{"compound": "ZrN", "space_group": "Immm", "method": "DFT (PBE)", "calculated density [g/cm³]": 7.200, "mean nearest-neighbor separation [Å]": 2.297, "average distance from Zr to its 6 nearest neighbors [Å]": 2.298, "experimental value": "ZrN (cubic, Fm-3m): density 7.09 g/cm³ (298 K)"}